Simulation summary

[PBEsol on HSE06 geometries] HfO4Zr (No. 7), Sr-for-Hf substitution paired with a H interstitial defect, polar orthorhombic phase, Hf and Zr in alternate (001) planes, charge 0, spin 1/2, about C1 symmetry, nucleus: O with 2 Hf at 2.04 to 2.14 Å and 1 Zr at 2.17 Å, 4.56 Å from the atom with the most spin (remark: this charge is never the stable one): isotropic hyperfine parameter a for ¹⁷O = -2.47 MHz, electron–nuclear dipolar coupling constant T for ¹⁷O (A∥ = A_iso + 2T) = -6.01 MHz, ¹⁷O NQCC = 1.08 MHz, Voronoi spin population of the atom = 0.038 electrons
[r2SCAN on HSE06 geometries] corundum (Al2O3), Mg-for-Al substitution paired with a Zn-for-Al substitution, charge 0, spin 1, about C1 symmetry, nucleus: O with 3 Al at 1.85 to 1.98 Å and 1 Zn at 1.93 Å, 2.89 Å from the atom with the most spin (remark: in a test radical the isotropic part was over 25% off the all-electron value): isotropic hyperfine parameter a for ¹⁷O = -14.1 MHz, electron–nuclear dipolar coupling constant T for ¹⁷O (A∥ = A_iso + 2T) = -13.3 MHz
[DD-PBE0 on HSE06 geometries] rutile SnO2 (P42/mnm), N on O's site next to Sb on Sn's site, charge +1, spin 1/2, about Cs symmetry, nucleus: O with 1 Sb at 2.01 Å and 2 Sn at 2.09 to 2.13 Å, 2.62 Å from the atom with the most spin: isotropic hyperfine parameter a for ¹⁷O = 5.29 MHz, electron–nuclear dipolar coupling constant T for ¹⁷O (A∥ = A_iso + 2T) = -1.40 MHz, ¹⁷O NQCC = 6.80 MHz, Voronoi spin population of the atom = -0.001 electrons
[DD-PBE0 on HSE06 geometries] monoclinic O2Zr (No. 14), Cl-for-O substitution paired with a Nb-for-Zr substitution, charge -1, spin 1/2, on the O site with 3 Zr at a mean 2.09 Å, about C1 symmetry, nucleus: O with 3 Zr at 2.09 to 2.26 Å and 1 Nb at 2.18 Å, 2.18 Å from the atom with the most spin: isotropic hyperfine parameter a for ¹⁷O = -1.17 MHz, electron–nuclear dipolar coupling constant T for ¹⁷O (A∥ = A_iso + 2T) = -3.72 MHz, ¹⁷O NQCC = -1.65 MHz, Voronoi spin population of the atom = 0.031 electrons